Calculated properties

HSE06-D3(BJ)//r2SCAN+rVV10 run on Ge(001)-(2×1):H surface, apart from the reacting sites, reaction SiF4(g) → SiF3* + F* (dissociative adsorption) at the two atoms of one dimer (bare Ge and bare Ge), 2.56 nm² cell (remark: r2SCAN+rVV10 missed its lab check on barriers) finished: transition-state energy relative to the adsorbed state = 0.69 eV, transition-state energy relative to the separated reactants = 0.38 eV, reverse barrier = 1.09 eV, Ea,overall (largest energy increase from any state to a later one) = 0.69 eV
rev-vdW-DF2//r2SCAN+rVV10 run on diamond(100)-(2×1), with one H on each dimer atom, etch step (*C)2(*CH)CH + Br(g) → (*C)2(*CH)C• + HBr(g) (Br• taking H), 1.01 nm² cell (remark: r2SCAN+rVV10 missed its lab check on barriers; no saddle was found; semilocal DFT tends to lower or remove radicals' barriers; the gas has taken charge in one state, which semilocal DFT tends to put too low) finished: ΔE‡ relative to the adsorbed state = 1.46 eV
RPBE//r2SCAN+rVV10 run on amorphous-phase SiO2, θ(F) = 4.1 nm⁻², etch step (*O)2SiF2 + Cl2(g) → (*O)SiClF2 + *OCl (Cl2 breaking the Si-O back bond), at a site where one Si atom starts bonded to F at 1.56, F at 1.58, O at 1.60, O at 1.61 Å, 1.45 nm² cell (remark: r2SCAN+rVV10 missed its lab check on barriers; a lower path may exist; one patch of a glass that a learned potential made; one site of one small amorphous model; the surface is metastable, as it has a lower form) finished: ΔE‡ relative to the adsorbed state = 2.28 eV, transition-state energy relative to the separated reactants = 2.66 eV, reverse barrier = 1.32 eV, Ea,overall (largest rise from any state to a later one) = 2.66 eV
rev-vdW-DF2//r2SCAN+rVV10 run on 2×1-reconstructed Si(100) surface with each dimer atom capped by a single hydrogen atom, reaction Si-H* + SiH3(NMe2) → Si-SiH3* + HNMe2 (ligand exchange on a hydrogen-ended surface), 1.18 nm² cell (remark: not checked against measurements) finished: transition-state energy above the adsorbed reactants = 0.83 eV, transition-state energy relative to the separated reactants = 0.44 eV, backward activation energy from the adsorbed product complex = 0.67 eV, effective activation barrier E_eff (maximum height of any state above any preceding state, desorption included) = 0.83 eV
rev-vdW-DF2//r2SCAN+rVV10 run on clean TiN(100) surface, etch step *NH2 + *NH → *N + NH3(g) (NH3 forming from NH2 and a neighbouring NH; once the site has reacted with 3 HBr), 1.16 nm² cell (remark: not checked against measurements; a higher saddle may lie on the way; the initial surface may have a lower form; the reference surface relaxed to a lower form; the saddle covers only a later part of the step) finished: activation energy barrier = 0.46 eV
rev-vdW-DF2//r2SCAN+rVV10 run on otherwise clean AlSb(110), reaction AsH3(g) + CH3* → AsH2* + CH4(g) (exchange with a surface group; the molecule's H atom bonds to the surface group's C atom, and the rest of the molecule stays on the surface) at a surface Al atom, a neighbouring Sb bears H, 1.61 nm² cell (remark: not checked against measurements) finished: transition-state energy relative to the adsorbed state = 0.97 eV, transition-state energy relative to the separated reactants = 0.26 eV, backward barrier from the adsorbed products = 1.21 eV
rev-vdW-DF2//r2SCAN+rVV10 run on unterminated a-Al2O3 slab, etch step CHF3(g) → CF2 (near the surface, with no covalent bond to it) + F (on 1 Al) + H (on 1 O) (CHF3 breaking its C-F bond), 1.11 nm² cell (remark: not checked against measurements; one patch of a glass that a learned potential made; other bonds change too) finished: intrinsic activation barrier (referenced to the adsorbed reactants) = 0.51 eV, transition-state energy relative to the separated reactants = -0.01 eV, reverse barrier = 0.23 eV
HSE06-D3(BJ)//r2SCAN+rVV10 run on clean GaP(110) surface, etch step *GaF2 + HF(g) → *GaF2-F + H (on 1 P), where F is shared with Ga (HF splitting its H-F bond; once the site has reacted with 2 HF), 1.25 nm² cell (remark: not checked against measurements; a barrierless path may exist) finished: Ea (relative to an intermediate) = 0.61 eV, transition-state energy relative to the separated reactants = -0.60 eV, reverse reaction barrier with an intermediate as the initial state = 0.69 eV
HSE06-D3(BJ)//r2SCAN+rVV10 run on bare monoclinic ZrO2(001), etch step CH3F(g) → CH3 (on 1 O) + F (on 2 Zr) (CH3F breaking its C-F bond), 1.07 nm² cell (remark: not checked against measurements; the surface is metastable, as it has a lower form) finished: intrinsic activation barrier (referenced to the adsorbed reactants) = 1.47 eV, transition-state energy relative to the separated reactants = 0.71 eV, reverse barrier = 3.39 eV
RPBE//r2SCAN+rVV10 run on bare InP(110), reaction Sb(CH3)3(g) → Sb(CH3)2* + CH3* (dissociative adsorption; Sb(CH3)2 goes to the P atom and CH3 to the In atom) at two top atoms that face each other across a trough (bare In and bare P), 1.47 nm² cell (remark: r2SCAN+rVV10 missed its lab check on barriers) finished: transition-state energy above the adsorbed reactants = 1.42 eV, transition-state energy relative to the separated reactants = 1.20 eV, reverse barrier = 0.89 eV
HSE06-D3(BJ)//r2SCAN+rVV10 run on (0001) surface of LaF3, ligand transfer F* + Ga(CH3)3 → CH3* + GaF(CH3)2, which hands CH3 to a top La atom (originally bonded to 9 F), 1.33 nm² cell (remark: r2SCAN+rVV10 missed its lab check on barriers; a higher saddle may lie on the way; a lower path may exist) finished: ΔE‡ relative to the adsorbed state = 1.79 eV, transition-state energy relative to the separated reactants = 0.69 eV, backward barrier from the adsorbed product state = 0.13 eV
r2SCAN+rVV10 run on (2×1)-reconstructed Si0.5Ge0.5(100) surface with each dimer atom terminated by one chlorine atom, etch step (*Si)SiCl3 + HCl(g) → *SiH + SiCl4(g) (HCl breaking the last Si-Si back bond; once the site has reacted with 2 HCl), at the Si that starts bonded to Cl at 2.04, Cl at 2.04, Cl at 2.04 and Si at 2.38 Å, whose 2.38 Å bond breaks, 1.22 nm² cell (remark: this method missed its lab check on barriers; a higher saddle may lie on the way; a lower path may exist; includes the strain of a crowded layer; one random arrangement of the alloy) finished: intrinsic activation barrier (referenced to the adsorbed reactants) = 1.90 eV, transition-state energy relative to the separated reactants = 1.73 eV, ΔE_overall (maximum of later-state minus earlier-state energy, incl. desorption) = 1.90 eV